Computed values

crystal; symmetry; system; theory; remark; result
gas-phase reaction CH3CH2NH2 → CH2NH2 + CH3; -; -; optB88-vdW//PBE0-D3(BJ); not checked against measurements; ΔH_rxn at 298 K 324.8 kJ/mol
PtAl; P2_13; complex formed by a N interstitial defect and an Al vacancy; DFT-r2SCAN; "only metastable, as the same atoms are lower as a pair; another form has nearly the same energy"; "point-defect relaxation volume from a 216-site supercell calculation 2.3 Å3; d_min(defect–Al) 1.93 Å; N–vacancy-centre distance 1.91 Å; Bader charge on the N point-defect atom -1.49 e"
Pd; Fm-3m; P bound to a monovacancy, P neighboring 8 Pd, incl. vacancy formation, μ_P from P2(g); DFT-r2SCAN; "not checked against measurements; run without spin, though r2SCAN would give the crystal moments"; "dissolution energy neglecting zero-point vibrations -1.96 eV; solution energy E_sol including zero-point energy -1.95 eV"
gaseous SiCl2Br2; -; name: dibromodichlorosilane; binary-encounter-Bethe (BEB) theory on Hartree-Fock orbitals with an ωB97M-V threshold; this method missed its lab check; peak electron-impact total ionization cross section (TICS) 15.7 Å²
clean m-HfO2(001); -; "C atom (bonded to 3 H and C; 2.1 Å above the adsorbate-free surface's top heavy atom; one of 2 alike) of intact adsorbed AlEt3, adsorbate coverage of 0.95 per nm²"; PBEsol ΔSCF on r2SCAN+rVV10 geometries; "its lab check passed, but had no case like this; the surface is metastable, as it has a lower form; at best metastable, as a reacted form is lower"; EB(C 1s) (adsorbate-free surface E_vac = 0, calibrated to one experimental line) 289.74 eV
reaction Ru(C2H5)Cp(CO)2* → Ru(C2H5)Cp(CO)* + CO* on Ru(0001) precovered with 5.0 C2H5 per nm²; -; periodic surface cell of 1.59 square nanometres; harmonic transition-state theory on r2SCAN+rVV10//rev-vdW-DF2; "the same calculation in rev-vdW-DF2 missed its lab check on clean surfaces' barriers; the layer rearranges into a higher form than its reference, and a lower one may exist; the search may have missed a lower arrangement of the layer; any barrier to entering the layer is left out; may be too fast, as any rise to the separated fragments isn't counted"; log10(sr) at 300 °C, with sr the reactive sticking coefficient without blocking by the layer -0.1
4H-SiC; -; complex formed by an Al-on-Si substitution and a Mg-on-Si substitution, 4H polytype, charge 0, spin 3/2, on the hexagonal site of Si and the quasi-cubic site of Si, about Cs symmetry, nucleus: Al with 4 C at 1.96 to 1.99 Å, part of the defect, 1.96 Å from the atom with the most spin; PBEsol on HSE06 geometries; -; "quadrupole coupling constant CQ(²⁷Al) 4.48 MHz; local spin population from Voronoi analysis 0.017 electrons"
antipolar orthorhombic (Pbca) Hf0.5Zr0.5O2 with La on 3.12% of the cation sites, Gd on 3.12% of the cation sites and compensating vacancies on 1.56% of the O sites; -; stress-free, one quasi-random Hf15Zr15LaGdO63 cell; r2SCAN+rVV10; not checked against measurements; total energy relative to the ferroelectric orthorhombic phase (Pca21) -14.6 meV per formula unit
W; Im-3m; Hf on W's site at the 1/2⟨111⟩ screw dislocation, Burgers vector 1/2⟨111⟩, line along ⟨111⟩, one defect per 8.2 Å of line; RPBE on PBEsol geometries; the same calculation in r2SCAN missed its lab check; dislocation binding energy Eb (Eb > 0 means attraction) 0.10 eV
amorphous In-Ga oxide (In:Ga = 1:1); -; "O atom (bonded to 1 In and 2 Ga; 3.64 Å from the defect) at an O vacancy (charge +2; the missing O was bonded to 3 In and 1 Ga; nearest metals In at 2.0 Å, In at 2.1 Å, Ga at 2.3 Å, In at 2.5 Å and Ga at 3.3 Å)"; DFT-r2SCAN; "not checked against measurements; a learned potential made the glass; without the cell's charged background, about 0.2 eV higher per unit of positive charge; with the core hole its sign may differ"; "O 1s XPS binding energy shift (initial-state approximation) referenced to the mean of all O sites in the defect-free film 0.01 eV; O 1s binding energy shift without final-state effects, relative to the same atom in the absence of the defect 0.04 eV"
β-Si3N4(0001) with 6.0 NH2 and 6.0 NH per nm²; -; band of the N-H stretch of weakly hydrogen-bonded NH bonded to Hf and Si (one mode per cell) at the reacting site before the step N-Hf(NH2)(NEtMe)2* + NH3 → N-Hf(NH2)2(NEtMe)* + HNEtMe (earlier: Hf(NEtMe)4 binds at N-H and loses NEtMe as HNEtMe, then NH3 replaces the grafted group's NEtMe with NH2, releasing HNEtMe), 1.5 nm² cell; rev-vdW-DF2; such values missed their lab check in r2SCAN+rVV10; harmonic normal-mode frequency 3409 1/cm
Ruddlesden-Popper Sr5Ti4O13 with 1 La for Sr and 1 Al for Ti in 2 formula units; -; lowest arrangement found, stress-free, space group C2; r2SCAN+rVV10; not checked against measurements; "average length of the bonds to aluminum 1.918 Å; min. Al bond length 1.896 Å; effective coordination number (ECoN) of Al 6; largest aluminum shift from the ideal position 0.03 Å; largest oxygen shift from the ideal position 0.29 Å"